According to DFT (r2SCAN), C on Si's site with added H near the interface of pseudomorphic Si0.75Ge0.25 on Si(001) (3.4 Å into the Si from interface 1) (remark: one site in one model; not checked against measurements) has a binding energy (positive if bound) relative to interstitial H 6.8 Å into the Si (Fermi level at the VBM of Si0.75Ge0.25) of 0.75 eV, a binding energy (positive if bound) relative to interstitial H 6.8 Å into the Si (Fermi level at mid-gap of Si0.75Ge0.25) of 1.04 eV and a binding energy (positive if bound) relative to interstitial H 6.8 Å into the Si (Fermi level at the CBM of Si0.75Ge0.25) of 0.82 eV.